Simulation summary

Within r2SCAN+SOC, the Ta_{Ti} defect (site 2 of 2) in Ti3SnC [C2/m, No. 12] (site fraction 1/18) (remark: doubtful: it includes the strain energy of another functional's geometry) is found to have a substitution energy of 0.9 eV.
The (100) facet of In4GaP3As2 [Imm2, No. 44] (8.3 Å thick layer) was studied in DFT (PBEsol), where its electron affinity equals 4.0 eV.
Within HSE06 hybrid DFT, the neutral V_{Rh} defect in Mg2Rh [I4/mmm, No. 139] (27-atom simulation cell) is found to have a density of states within about 0.4 eV of the Fermi level of 0.264 states/eV per atom.
Within r2SCAN meta-GGA, the Sn_{Pt} defect in Cu3Au-type Mn3Pt (25% Sn substitution) is found to have a density of states within about 0.4 eV of the Fermi level of 0.570 states/eV per atom, a spin polarisation near the Fermi level of -43.49 %, a net spin moment of the cell of 48.16 μB and a largest spin moment on one atom of 3.996 μB.
Within PET-MAD-S 1.6 (machine-learned potential), Ca4N2BrI [R-3m] is found to have a formation energy of -1.6 eV/atom.
A (0001)-cut slab of EuHg3 (~8 Å thick, outermost Eu replaced by Y) was studied in r2SCAN meta-GGA, where its magnetic moment equals 0.7 μB/atom.
The neutral Al_{Ge} defect in Ca3ZnAl3Ge2 [P-62m, No. 189] (27-site supercell, all Δμ = 0 relative to the elemental phases) was studied in OFR2 (remark: doubtful: it includes the strain energy of another functional's geometry), where its formation energy equals 1.0 eV.
The Zn_{Mo} defect in zirconium molybdate [P-3m1, No. 164] (25% Zn substitution) was studied in r2SCAN+D3(BJ), where its calculated widest gap near the Fermi level equals 1.684 eV and its calculated gap between filled and empty levels equals 0.000 eV.
Within r2SCAN meta-GGA, TaRu2Ge [I4/mmm, No. 139] is found to have a density of states within about 0.2 eV of the Fermi level of 0.349 states/eV per atom and a mean Fermi velocity of 5.258 10⁵ m/s.
Within vdW-DF3-opt2, Y3Ag2Al [C2/m, No. 12] is found to have a density of states within about 0.4 eV of the Fermi level of 0.842 states/eV per atom.
A (100) film of Sr2Ni3 (about 8 Å thick, with Eu for the outermost Sr) was studied in r2SCAN meta-GGA (remark: doubtful: the cells may be in different spin or electronic states, so their differences needn't come from the stated change), where its density of states within about 0.2 eV of the Fermi level equals 1.315 states/eV per atom.
Within r2SCAN meta-GGA, the (100) surface of Hf5C4N [C2/m] (14.1 Å film) is found to have a work function of 4.1 eV.
Within HSE06 hybrid DFT, a (110) film of Hf2Au3 (about 7 Å thick, with Cu for the outermost Au) (remark: doubtful) is found to have a work function of 4.1 eV.
Within rVV10, YCuMnTe3 [Cmcm, No. 63] is found to have a lattice constant a of 4.142 Å, a lattice constant b of 14.51 Å, a lattice constant c of 11.33 Å, a density of 5.755 g/cm³, a mean distance to the nearest neighbour of 2.748 Å and a mean spacing of the layers of 7.256 Å.
Within DFT (PBEsol), the Rh_{Ag} defect in chalcopyrite silver indium telluride (site fraction 1/10) (remark: doubtful) is found to have a substitution energy of 1.1 eV.
SmPdP [P63/mmc] was studied in HSE06 hybrid DFT, where its calculated band gap equals 0.0 eV.